{"compound": "amorphous HfO2 surface with an OH density of 6.7 nm⁻²", "system": "reaction O-H* + HfCp(OMe)3 → O-Hf(C5H5)(OMe)2* + MeOH (HfCp(OMe)3 = (cyclopentadienyl)trimethoxohafnium) at a full inhibitor layer of butanethiol (bound by BuSH + OH* → C4H9S* + H2O; 3.3 per nm²), less one molecule per cell,, 1.19 nm² slab cell, gas phase at 10 Pa", "method": "transition-state theory on r2SCAN+rVV10", "remark": "not checked against measurements; one patch of a glass that a learned potential made; with estimated vibrations", "Arrhenius activation energy of the surface reaction starting from the adsorbed state at 250 °C [eV]": 0.66, "base-10 logarithm of the Arrhenius A factor for reaction from the adsorbed precursor state in s⁻¹ at 250 °C": 13.1, "log10 of the surface reaction rate constant relative to the adsorbed state, k in s⁻¹, T = 250 °C": 6.7, "log10(k_rev/s⁻¹) at 250 °C": 13.0, "Arrhenius activation energy for product desorption into the gas phase at 250 °C [eV]": 0.49, "log10 of the attempt frequency for desorption of the volatile product in s⁻¹ at 250 °C": 17.0}
{"compound": "pristine Cu(111)", "system": "reaction Ru(tmm)(CO)3 → Ru(tmm)(CO)2* + CO* (Ru(tmm)(CO)3 = tricarbonyl(trimethylenemethane)ruthenium) at a full inhibitor layer of hexanethiol (bound by HexSH → C6H13S* + ½ H2; 6.1 per nm²), 1.48 nm² slab cell, gas phase at 10 Pa", "method": "transition-state theory on r2SCAN+rVV10", "remark": "not checked against measurements; a surface atom is drawn up, over an unknown barrier; from a constrained structure, not a true saddle; the final products' energy is unknown; with estimated vibrations", "log10 of the net rate per site in s⁻¹ at 150 °C, for this reaction in the absence of competing ones": -100.4, "log10 of the net rate per site in s⁻¹ at 250 °C, for this reaction in the absence of competing ones": -81.4, "log10 of the net rate per site in s⁻¹ at 350 °C, for this reaction in the absence of competing ones": -68.5}
{"compound": "pristine Mo(110)", "system": "reaction Mo(CO)6 → Mo(CO)5* + CO* at a full inhibitor layer of butanethiol (bound by BuSH → C4H9S* + ½ H2; 5.9 per nm²), 1.54 nm² surface unit cell", "method": "optB88-vdW//r2SCAN+rVV10", "remark": "not checked against measurements; a higher saddle may lie on the way; the inhibitors move aside, over an unknown barrier; the top is only an upper limit; the top may be a constrained point on the way into the layer", "ETS relative to the separated reactants [eV]": 1.97, "ΔE‡ shift of the TS level by the inhibitor (inhibited − uninhibited, best site on each) [eV]": 6.28}
{"compound": "pristine Ru(0001)", "system": "reaction C3H7O* + H2 → iPrOH + H* at a full inhibitor layer of isopropanol (bound by iPrOH → C3H7O* + ½ H2; 3.8 per nm²), 1.57 nm² surface unit cell", "method": "optB88-vdW//r2SCAN+rVV10", "remark": "r2SCAN+rVV10 missed its lab check on layers' densities and losses", "reaction energy from the separated reactants to the adsorbed products [eV]": -0.23, "overall reaction energy, separated reactants to separated products [eV]": 0.52, "gaseous product desorption energy [eV]": 0.75}
{"compound": "amorphous SiO2 surface with an OH density of 4.1 nm⁻²", "system": "H2O adsorbed on a full inhibitor layer of butanoic acid (bound by nPrCOOH + OH* → C4H7O2* + H2O; 3.4 per nm²), 1.45 nm² surface unit cell", "method": "r2SCAN+rVV10", "remark": "this method missed its lab check on layers' densities and losses; one patch of a glass that a learned potential made; the slab has a lower form", "adsorption energy of the intact molecule, negative when bound [eV]": -0.57}
{"compound": "pristine W(110)", "system": "Mo(CO)6 adsorbed on a full inhibitor layer of (dimethylamino)dimethyl(octyl)silane (bound by SiMe2(nOct)(NMe2) → SiC11H26N* + CH3*; 1.3 per nm²), less one molecule per cell,, 1.48 nm² surface unit cell", "method": "transition-state theory on optB88-vdW//r2SCAN+rVV10", "remark": "not checked against measurements; with estimated vibrations", "log10 of the first-order rate constant for molecular desorption in s⁻¹ at 150 °C": 10.6, "log10 of the first-order rate constant for molecular desorption in s⁻¹ at 250 °C": 12.4}
{"compound": "amorphous Al2O3 surface with an OH density of 7.2 nm⁻²", "system": "reaction O-H* + MoF6 → O-MoF5* + HF at a full inhibitor layer of acetic acid (bound by AcOH + OH* → C2H3O2* + H2O; 5.4 per nm²), 1.11 nm² slab cell, gas phase at 10 Pa", "method": "transition-state theory on rev-vdW-DF2//r2SCAN+rVV10", "remark": "not checked against measurements; from a constrained structure, not a true saddle; its electronic state is in doubt; one patch of a glass that a learned potential made; the constraint may raise the top; the inhibitors move aside, over an unknown barrier; the reference layer relaxed to a lower form; the slab has a lower form; the true top may be higher; with estimated vibrations", "log10 of the net rate per site in s⁻¹ at 250 °C, for this reaction in the absence of competing ones": -26.3, "log10 of the net rate per site in s⁻¹ at 400 °C, for this reaction in the absence of competing ones": -20.6, "log10 of the net rate per site in s⁻¹ at 550 °C, for this reaction in the absence of competing ones": -17.0}
{"compound": "pristine (100) surface of TiN", "system": "reaction MoO2(acac)2 → C10H13MoO6* + H* (by C-H scission, on the surface's metal atoms; MoO2(acac)2 = bis(acetylacetonato)dioxomolybdenum) at a full inhibitor layer of butanethiol (bound by BuSH → C4H9S* + ½ H2; 5.6 per nm²), 1.78 nm² surface unit cell", "method": "r2SCAN+rVV10", "remark": "not checked against measurements; from a constrained structure, not a true saddle; its electronic state is in doubt; the reference layer relaxed to a lower form", "reaction barrier from the adsorbed state [eV]": 4.16}
{"compound": "a-MoO3 with 4.1 OH/nm² (Mo native oxide model)", "system": "reaction [C4H12NSi]* + Ru(tmm)(CO)3 → [C4H12NSi]Ru(tmm)(CO)2* + CO (Ru(tmm)(CO)3 = tricarbonyl(trimethylenemethane)ruthenium) at a full inhibitor layer of bis(dimethylamino)dimethylsilane (bound by SiMe2(NMe2)2 + H* → SiC4H12N* + C2H7N; 2.0 per nm²), less one molecule per cell,, 1.46 nm² slab cell, gas phase at 10 Pa", "method": "transition-state theory on optB88-vdW//r2SCAN+rVV10", "remark": "not checked against measurements; from a constrained structure, not a true saddle; its electronic state is in doubt; one patch of a glass that a learned potential made; with estimated vibrations", "log10 of the net rate per site in s⁻¹ at 150 °C, for this reaction in the absence of competing ones": -10.0, "log10 of the net rate per site in s⁻¹ at 250 °C, for this reaction in the absence of competing ones": -8.3, "log10 of the net rate per site in s⁻¹ at 350 °C, for this reaction in the absence of competing ones": -7.2}
{"compound": "amorphous Si3N4 with 4.3 NH2 and 4.3 NH per 100 Å² of surface", "system": "H2O adsorbed on a full inhibitor layer of octylphosphonic acid (bound by OctPO3H2 + NH2* → PC8H18O3* + NH3; 4.3 per nm²), 1.16 nm² slab cell, gas phase at 10 Pa", "method": "transition-state theory on ωB97M-V//r2SCAN+rVV10", "remark": "r2SCAN+rVV10 missed its lab check on layers' densities and losses; one patch of a glass that a learned potential made; the slab has a lower form", "common logarithm of the fraction of sites occupied by the intact molecule at equilibrium at 250 °C, disregarding reactions": -10.7}